DFT results

HSE06 hybrid DFT predicts that C6 Hf1 Si5 (space group P3m1, No. 156) has a theoretical lowest direct band-gap energy E_dir of 1.808 eV.
revTPSS predicts that PbRuP2 (space group R3m) (at 8 GPa) has a theoretical VBM–CBM gap of 0.00 eV.
GGA-PBE predicts that Cu4AlVO8 (space group P2/m) has a volume per atom of 10.4 Å3/atom.
PBE+D3(BJ) gives Cd1 O3 Sn1 Zn1 (space group P4mm, No. 99) (remark: doubtful: the gap is so narrow that the bands may be inverted) an effective mass of electrons of 0.33 mₑ.
r2SCAN meta-GGA predicts that Al1 Bi1 O6 Sc2 (space group R3, No. 146) has a formation energy of -3.03 eV atom⁻¹.
DFT-LDA gives a sheet of NbWTe4 (+3% uniaxial strain along a shortest lattice vector) a theoretical VBM–CBM gap of 0.00 eV.
GFN1-xTB (tight binding) gives Pb3 Se2 Te1 (space group P-3m1, No. 164) (-1.5% biaxial strain in the (0001) plane) a min. optical phonon freq. at Γ (imag. as negative) of -62.44 cm^-1.
DFT-LDA predicts that Al1 Nb1 Ru2 (space group P4/mmm, No. 123) (+4.5% shear strain between [110] and [001]) has a ⟨d_NN⟩ of 2.571 angstrom, a shortest Al–neighbor distance in the first coordination shell of 2.560 angstrom and a distance from Al to its farthest first-shell neighbor of 2.669 angstrom.
GFN1-xTB (tight binding) predicts that Mo1 S4 W1 (space group P-3m1, No. 164) (+0.5% biaxial strain in the (0001) plane) has an energy relative to the unstrained structure of 0.573 meV atom⁻¹ and a mean in-plane stress (negative in compression) of 1.047 GPa.
HSEsol gives Ba1 O6 Pb1 Ti2 (space group I4mm, No. 107) a theoretical lowest direct band-gap energy E_dir of 3.453 eV.
GGA-PBEsol predicts that NiAs-type CoS (space group P63/mmc) (on the lattice of CrS) has an electronic density of states near the Fermi level (within about 0.2 eV) of 0.919 states/eV per atom and an average v_F of 2.352 10⁵ m/s.
r2SCAN meta-GGA gives SnGeS3Se (space group Ima2) a formation energy of -0.33 eV atom⁻¹.
MACE-MPA-0 (machine-learned potential) predicts that Hf2 Zn1 (space group I4/mmm, No. 139) (remark: without LO-TO splitting) has a highest phonon wavenumber at q = 0 (without LO–TO splitting) of 141 cm^-1.
PET-OMat-S (machine-learned potential) gives Nb1 Ru2 Ta1 (space group P4/mmm, No. 123) (-1.6% biaxial strain in the (001) plane) a volume per atom of 15.9 Å3/atom.
GGA-PBEsol predicts that Co1 Pt1 Si2 (space group P4/mmm, No. 123) (remark: doubtful) has a unit-cell edge length c of 6.184 angstrom.
GGA-PBEsol gives B1 Ga1 N1 Sb1 (space group R3m, No. 160) an a-axis lattice constant of 3.465 angstrom, a unit-cell edge length c of 17.33 angstrom, a volumetric mass density of 5.978 g/cm3, a ⟨d_NN⟩ of 1.849 angstrom, a shortest N–neighbor distance in the first coordination shell of 1.541 angstrom and a distance from N to its farthest first-shell neighbor of 1.541 angstrom.